Calculated properties

Cs3YNp2Se6 (space group C2/m)
functional: r²SCAN+rVV10
theoretical direct gap E_g^dir: 0.84 eV
theoretical band gap in the presence of spin-orbit coupling: 0.43 eV

Zn4TeSe3 (space group P-43m)
functional: GW (G₀W₀@r²SCAN)
theoretical direct gap E_g^dir: 2.43 eV
quasiparticle weight at the valence band maximum: 0.78
QP renormalization factor Z_CBM: 0.81
theoretical band gap in the presence of spin-orbit coupling: 2.26 eV
theoretical min. direct gap (incl. SOC): 2.26 eV

CoGaRhS4 (space group P4122)
functional: HSE06 hybrid DFT
theoretical direct gap E_g^dir: 0.81 eV

francium strontium antimonide FrSrSb (space group P4/nmm)
functional: HSE06 hybrid DFT
theoretical direct gap E_g^dir: 1.75 eV
theoretical band gap in the presence of spin-orbit coupling: 1.54 eV
theoretical min. direct gap (incl. SOC): 1.58 eV

cesium lanthanum cadmium sulfide CsLaCdS3 (space group Cmcm)
functional: HSE06 hybrid DFT
theoretical direct gap E_g^dir: 3.64 eV
theoretical band gap in the presence of spin-orbit coupling: 3.61 eV

samarium magnesium aluminum sulfide Sm3MgAlS7 (space group P63)
functional: r2SCAN meta-GGA
remark: 4f levels left out
theoretical direct gap E_g^dir: 3.18 eV

calcium cobalt neptunium oxide CaCoNpO6 (space group P-31c)
functional: HSE06 hybrid DFT
theoretical direct gap E_g^dir: 2.54 eV
theoretical band gap in the presence of spin-orbit coupling: 2.21 eV
theoretical min. direct gap (incl. SOC): 2.21 eV

magnesium nickel oxide MgNi2O3 (space group P-3m1)
functional: r²SCAN+U
theoretical direct gap E_g^dir: 4.01 eV

Y3In3HfSe8 (space group R-3m)
functional: HSE06 hybrid DFT
theoretical direct gap E_g^dir: 0.63 eV
theoretical band gap in the presence of spin-orbit coupling: 0.60 eV
theoretical min. direct gap (incl. SOC): 0.60 eV

iron tin chloride Fe2SnCl6 (space group C2/m)
functional: HSE06 hybrid DFT
theoretical direct gap E_g^dir: 3.32 eV
theoretical band gap in the presence of spin-orbit coupling: 3.26 eV

SmCrO4 (space group I4122)
functional: HSE06 hybrid DFT
remark: 4f levels left out
theoretical direct gap E_g^dir: 2.28 eV

rubidium mercury manganese chloride Rb3Hg2MnCl9 (space group P-3m1)
functional: HSE06 hybrid DFT
theoretical direct gap E_g^dir: 1.62 eV
theoretical band gap in the presence of spin-orbit coupling: 1.13 eV

MgMn2Si4O12 (space group C2)
functional: r²SCAN+U
theoretical direct gap E_g^dir: 1.66 eV

In2AlN3 (space group Cmc21)
functional: GW (G₀W₀@r²SCAN)
theoretical direct gap E_g^dir: 2.20 eV
quasiparticle weight at the valence band maximum: 0.76
QP renormalization factor Z_CBM: 0.80
theoretical band gap in the presence of spin-orbit coupling: 2.20 eV
theoretical min. direct gap (incl. SOC): 2.20 eV

Cu2SiSe3 (space group Cc)
functional: HSE06 hybrid DFT
theoretical direct gap E_g^dir: 1.40 eV
theoretical band gap in the presence of spin-orbit coupling: 1.38 eV

Gd3CuGeS7 (space group P63)
functional: r2SCAN meta-GGA
theoretical direct gap E_g^dir: 2.02 eV